Simulation summary

Ca₂WTeO₈ (Pnc2, orthorhombic); r²SCAN; shear modulus: 40 GPa; elastic modulus (E): 106 GPa
NaAgGeSeS₂ (Cc, monoclinic); r2SCAN+rVV10; shear modulus: 14 GPa; elastic modulus (E): 38 GPa
Sr2Ti2As2OF2 (I4/mmm); r²SCAN; shear modulus: 49 GPa; elastic modulus (E): 122 GPa
Na2ZnNiO4 (P4122); r²SCAN; shear modulus: 77 GPa; elastic modulus (E): 195 GPa
BaZn3(NH2)3ClF4 (P1); r²SCAN; shear modulus: 8 GPa; elastic modulus (E): 22 GPa
ZnBe₃Se₃S (Pmn2₁, orthorhombic); r2SCAN+rVV10; shear modulus: 50 GPa; elastic modulus (E): 124 GPa
Sr₂Zr₃O₈ (C2/m, monoclinic); r²SCAN; shear modulus: 49 GPa; elastic modulus (E): 129 GPa
Ni₂CuAl₃ (P-3m1, trigonal); r²SCAN; shear modulus: 83 GPa; elastic modulus (E): 212 GPa